Computed values

HfO2, tetragonal, S.G. P42/nmc, cation sites 6.25% Sr and 12.5% Ta, relaxed lattice parameters and positions (zero stress), one Hf26Ta4Sr2O64 SQS, no configurational averaging / PBEsol (remark: not checked against measurements; the tetragonal cell is distorted, and is tetragonal only on average) / shortest pseudocubic lattice parameter: 5.085 Å / b_pc (a_pc ≤ b_pc ≤ c_pc): 5.110 Å / longest pseudocubic lattice parameter: 5.131 Å
antipolar orthorhombic (Pbca) HfO2 with Sr on 6.25% of the cation sites and compensating vacancies on 3.12% of the O sites, clamped to the polar phase's (001) plane at -2% biaxial strain, in its own lowest orientation, one quasi-random Hf30Sr2O62 cell / r2SCAN (remark: not checked against measurements) / shortest pseudocubic lattice parameter: 4.935 Å / b_pc (a_pc ≤ b_pc ≤ c_pc): 5.168 Å / longest pseudocubic lattice parameter: 5.262 Å
antipolar orthorhombic (Pbca) ZrO2 with Eu on 6.25% of the cation sites and compensating vacancies on 1.56% of the O sites, stress-free, one quasi-random Zr30Eu2O63 cell / r²SCAN+rVV10 (remark: not checked against measurements) / shortest pseudocubic lattice parameter: 5.054 Å / b_pc (a_pc ≤ b_pc ≤ c_pc): 5.117 Å / longest pseudocubic lattice parameter: 5.278 Å
ZrO2 (Pca2₁) doped with Ce at 12.5% of the cation sublattice, coherent with the (111) plane of the polar phase at +2% biaxial strain, in its own most stable orientation, one SQS supercell (Zr28Ce4O64) / r²SCAN+rVV10 (remark: not checked against measurements) / shortest pseudocubic lattice parameter: 5.156 Å / b_pc (a_pc ≤ b_pc ≤ c_pc): 5.175 Å / longest pseudocubic lattice parameter: 5.351 Å
orthorhombic antipolar HfO2 (space group No. 61, Pbca) containing calcium on 6.25% and niobium on 12.5% of its cation sites, relaxed lattice parameters and positions (zero stress), one Hf26Nb4Ca2O64 SQS, no configurational averaging / r2SCAN (remark: not checked against measurements) / shortest pseudocubic lattice parameter: 5.005 Å / b_pc (a_pc ≤ b_pc ≤ c_pc): 5.071 Å / longest pseudocubic lattice parameter: 5.232 Å
magnesium and tantalum co-doped o-HfO2 (Pbcn), dopant contents 6.25% Mg and 12.5% Ta of cation sites, relaxed lattice parameters and positions (zero stress), one Hf26Ta4Mg2O64 SQS, no configurational averaging / r²SCAN+rVV10 (remark: not checked against measurements) / shortest pseudocubic lattice parameter: 4.884 Å / b_pc (a_pc ≤ b_pc ≤ c_pc): 5.170 Å / longest pseudocubic lattice parameter: 5.669 Å
non-polar orthorhombic (Pbcn) HfO2 with Se on 1.56% of the anion sites, stress-free, Hf32O63Se cell / r2SCAN (remark: not checked against measurements) / shortest pseudocubic lattice parameter: 4.931 Å / b_pc (a_pc ≤ b_pc ≤ c_pc): 5.236 Å / longest pseudocubic lattice parameter: 5.753 Å
Hf0.5Zr0.5O2, tetragonal, S.G. P42/nmc, cation sites 9.38% Ga and 9.38% P, relaxed lattice parameters and positions (zero stress), one Hf13Zr13Ga3P3O64 SQS, no configurational averaging / r2SCAN (remark: not checked against measurements; the tetragonal cell is distorted, and is tetragonal only on average) / shortest pseudocubic lattice parameter: 5.062 Å / b_pc (a_pc ≤ b_pc ≤ c_pc): 5.064 Å / longest pseudocubic lattice parameter: 5.193 Å
P21/c Hf0.5Zr0.5O2 with 3.12% of the cations replaced by Ba and 6.25% by Ta, relaxed lattice parameters and positions (zero stress), one Zr15Hf14Ta2BaO64 SQS, no configurational averaging / PBEsol (remark: not checked against measurements) / shortest pseudocubic lattice parameter: 5.126 Å / b_pc (a_pc ≤ b_pc ≤ c_pc): 5.211 Å / longest pseudocubic lattice parameter: 5.282 Å
antipolar Pbca-HfO2 with 12.5% of the host cations replaced by cerium, coherent with the (111) plane of the polar phase at +2% biaxial strain, in its own most stable orientation, one SQS supercell (Hf28Ce4O64) / r2SCAN (remark: not checked against measurements) / shortest pseudocubic lattice parameter: 5.123 Å / b_pc (a_pc ≤ b_pc ≤ c_pc): 5.159 Å / longest pseudocubic lattice parameter: 5.316 Å
orthorhombic antipolar ZrO2 (space group No. 61, Pbca) containing lanthanum on 6.25% and niobium on 6.25% of its cation sites, coherent with the (001) plane of the polar phase at +2% biaxial strain, in its own most stable orientation, one SQS supercell (Zr28La2Nb2O64) / r2SCAN (remark: not checked against measurements) / shortest pseudocubic lattice parameter: 4.994 Å / b_pc (a_pc ≤ b_pc ≤ c_pc): 5.211 Å / longest pseudocubic lattice parameter: 5.418 Å
vacancy-compensated antipolar Pbca-ZrO2 (3.12 cation% Y, 3.12 cation% Gd, 1.56% of O sites vacant), relaxed lattice parameters and positions (zero stress), one Zr30YGdO63 SQS, no configurational averaging / PBEsol (remark: not checked against measurements) / shortest pseudocubic lattice parameter: 5.039 Å / b_pc (a_pc ≤ b_pc ≤ c_pc): 5.101 Å / longest pseudocubic lattice parameter: 5.261 Å
orthorhombic antipolar HfO2 (space group No. 61, Pbca) containing aluminum on 6.25% and tantalum on 6.25% of its cation sites, coherent with the (001) plane of the polar phase at +2% biaxial strain, in its own most stable orientation, one SQS supercell (Hf28Al2Ta2O64) / r²SCAN+rVV10 (remark: not checked against measurements) / shortest pseudocubic lattice parameter: 4.880 Å / b_pc (a_pc ≤ b_pc ≤ c_pc): 5.079 Å / longest pseudocubic lattice parameter: 5.338 Å
HfO2 (polar orthorhombic Pca2₁) doped with Er on 6.25% of the cation sublattice and charge-balanced by vacancies on 1.56% of O sites, coherent with the (111) plane of the polar phase at -2% biaxial strain, in its own most stable orientation, one SQS supercell (Hf30Er2O63) / PBEsol (remark: not checked against measurements) / shortest pseudocubic lattice parameter: 5.008 Å / b_pc (a_pc ≤ b_pc ≤ c_pc): 5.039 Å / longest pseudocubic lattice parameter: 5.192 Å
ZrO2 in the monoclinic P21/c phase, V substituting on 3.12% of cation sites and N on 1.56% of anion sites, relaxed lattice parameters and positions (zero stress), one Zr31VO63N SQS, no configurational averaging / HSE06 (remark: not checked against measurements) / shortest pseudocubic lattice parameter: 5.147 Å / b_pc (a_pc ≤ b_pc ≤ c_pc): 5.183 Å / longest pseudocubic lattice parameter: 5.321 Å
P42/nmc tetragonal ZrO2, Sc on 12.5% of cation sites, compensating O vacancies on 3.12% of O sites, coherent with the (001) plane of the polar phase at 0% biaxial strain, in its own most stable orientation, one SQS supercell (Zr28Sc4O62) / PBEsol (remark: not checked against measurements) / shortest pseudocubic lattice parameter: 5.053 Å / b_pc (a_pc ≤ b_pc ≤ c_pc): 5.066 Å / longest pseudocubic lattice parameter: 5.218 Å
monoclinic (P21/c) HfO2 with Sr on 3.12% of the cation sites, compensating vacancies on 1.56% of the O sites and uncompensated vacancies on 3.12% of the O sites, stress-free, one quasi-random Hf31SrO61 cell / LDA (remark: not checked against measurements) / shortest pseudocubic lattice parameter: 5.046 Å / b_pc (a_pc ≤ b_pc ≤ c_pc): 5.151 Å / longest pseudocubic lattice parameter: 5.203 Å
ZrO2 (polar orthorhombic Pca2₁) doped with In on 6.25% of the cation sublattice and charge-balanced by vacancies on 1.56% of O sites, coherent with the (001) plane of the polar phase at 0% biaxial strain, in its own most stable orientation, one SQS supercell (Zr30In2O63) / r²SCAN+rVV10 (remark: not checked against measurements) / shortest pseudocubic lattice parameter: 5.069 Å / b_pc (a_pc ≤ b_pc ≤ c_pc): 5.100 Å / longest pseudocubic lattice parameter: 5.269 Å
antipolar Pbca phase of Hf0.5Zr0.5O2 with 6.25% cation-site Y and 3.12% anion-site H substitution, relaxed lattice parameters and positions (zero stress), one Hf15Zr15Y2O62H2 SQS, no configurational averaging / LDA (remark: not checked against measurements) / shortest pseudocubic lattice parameter: 4.981 Å / b_pc (a_pc ≤ b_pc ≤ c_pc): 5.035 Å / longest pseudocubic lattice parameter: 5.201 Å
vacancy-compensated Tb-doped ZrO2 (monoclinic, P21/c) with 12.5% Tb on cation sites and 3.12% vacancies on O sites, relaxed lattice parameters and positions (zero stress), one Zr28Tb4O62 SQS, no configurational averaging / PBEsol (remark: not checked against measurements) / shortest pseudocubic lattice parameter: 5.178 Å / b_pc (a_pc ≤ b_pc ≤ c_pc): 5.230 Å / longest pseudocubic lattice parameter: 5.327 Å
calcium and tungsten co-doped o-HfO2 (Pbcn), dopant contents 3.12% Ca and 3.12% W of cation sites, relaxed lattice parameters and positions (zero stress), one Hf30CaWO64 SQS, no configurational averaging / r2SCAN (remark: not checked against measurements) / shortest pseudocubic lattice parameter: 4.906 Å / b_pc (a_pc ≤ b_pc ≤ c_pc): 5.229 Å / longest pseudocubic lattice parameter: 5.750 Å
antipolar orthorhombic (Pbca) HfO2 with Al on 6.25% of the cation sites and V on 6.25% of the cation sites, stress-free, one quasi-random Hf28Al2V2O64 cell / r²SCAN+rVV10 (remark: not checked against measurements) / shortest pseudocubic lattice parameter: 4.942 Å / b_pc (a_pc ≤ b_pc ≤ c_pc): 5.019 Å / longest pseudocubic lattice parameter: 5.174 Å
P21/c ZrO2 with 6.25% of the cations replaced by Sc and 3.12% by W, relaxed lattice parameters and positions (zero stress), one Zr29Sc2WO64 SQS, no configurational averaging / HSE06 (remark: not checked against measurements) / shortest pseudocubic lattice parameter: 5.140 Å / b_pc (a_pc ≤ b_pc ≤ c_pc): 5.185 Å / longest pseudocubic lattice parameter: 5.319 Å
orthorhombic antipolar HfO2 (space group No. 61, Pbca) containing magnesium on 3.12% and niobium on 6.25% of its cation sites, relaxed lattice parameters and positions (zero stress), one Hf29Nb2MgO64 SQS, no configurational averaging / LDA (remark: not checked against measurements) / shortest pseudocubic lattice parameter: 4.936 Å / b_pc (a_pc ≤ b_pc ≤ c_pc): 4.992 Å / longest pseudocubic lattice parameter: 5.166 Å
nonpolar orthorhombic Pbcn Hf0.5Zr0.5O2 co-doped with 3.12% Y on the cation sublattice and 1.56% H on the anion sublattice, relaxed lattice parameters and positions (zero stress), one Zr16Hf15YO63H SQS, no configurational averaging / PBEsol (remark: not checked against measurements) / shortest pseudocubic lattice parameter: 4.969 Å / b_pc (a_pc ≤ b_pc ≤ c_pc): 5.194 Å / longest pseudocubic lattice parameter: 5.671 Å
HfO2 in the tetragonal P42/nmc structure with La replacing 6.25% of the cations and H replacing 3.12% of the anions, relaxed lattice parameters and positions (zero stress), one Hf30La2O62H2 SQS, no configurational averaging / r²SCAN+rVV10 (remark: not checked against measurements; the tetragonal cell is distorted, and is tetragonal only on average) / shortest pseudocubic lattice parameter: 5.084 Å / b_pc (a_pc ≤ b_pc ≤ c_pc): 5.104 Å / longest pseudocubic lattice parameter: 5.184 Å
ZrO2 (polar orthorhombic Pca2₁) doped with La on 6.25% of the cation sublattice and charge-balanced by vacancies on 1.56% of O sites, coherent with the (001) plane of the polar phase at +3% biaxial strain, in its own most stable orientation, one SQS supercell (Zr30La2O63) / r²SCAN+rVV10 (remark: not checked against measurements) / shortest pseudocubic lattice parameter: 5.002 Å / b_pc (a_pc ≤ b_pc ≤ c_pc): 5.239 Å / longest pseudocubic lattice parameter: 5.459 Å
antipolar orthorhombic (Pbca) HfO2 with Sr on 3.12% of the cation sites and W on 3.12% of the cation sites, stress-free, one quasi-random Hf30SrWO64 cell / LDA (remark: not checked against measurements) / shortest pseudocubic lattice parameter: 4.962 Å / b_pc (a_pc ≤ b_pc ≤ c_pc): 5.014 Å / longest pseudocubic lattice parameter: 5.184 Å
Hf0.25Zr0.75O2 with the monoclinic P21/c structure and 6.25% cationic substitution by Si, relaxed lattice parameters and positions (zero stress), one Zr23Hf7Si2O64 SQS, no configurational averaging / HSE06 (remark: not checked against measurements) / shortest pseudocubic lattice parameter: 5.129 Å / b_pc (a_pc ≤ b_pc ≤ c_pc): 5.172 Å / longest pseudocubic lattice parameter: 5.358 Å
HfO2, tetragonal, S.G. P42/nmc, cation sites 9.38% Al and 9.38% P, relaxed lattice parameters and positions (zero stress), one Hf26Al3P3O64 SQS, no configurational averaging / r²SCAN+rVV10 (remark: not checked against measurements; the tetragonal cell is distorted, and is tetragonal only on average) / shortest pseudocubic lattice parameter: 5.014 Å / b_pc (a_pc ≤ b_pc ≤ c_pc): 5.042 Å / longest pseudocubic lattice parameter: 5.142 Å
polar orthorhombic (Pca21) HfO2 with Mg on 6.25% of the cation sites and compensating vacancies on 3.12% of the O sites, clamped to the polar phase's (111) plane at +2% biaxial strain, in its own lowest orientation, one quasi-random Hf30Mg2O62 cell / PBEsol (remark: not checked against measurements) / shortest pseudocubic lattice parameter: 5.066 Å / b_pc (a_pc ≤ b_pc ≤ c_pc): 5.107 Å / longest pseudocubic lattice parameter: 5.205 Å
antipolar orthorhombic (Pbca) ZrO2 with Y on 12.5% of the cation sites and compensating vacancies on 3.12% of the O sites, clamped to the polar phase's (111) plane at +2% biaxial strain, in its own lowest orientation, one quasi-random Zr28Y4O62 cell / LDA (remark: not checked against measurements) / shortest pseudocubic lattice parameter: 5.081 Å / b_pc (a_pc ≤ b_pc ≤ c_pc): 5.134 Å / longest pseudocubic lattice parameter: 5.235 Å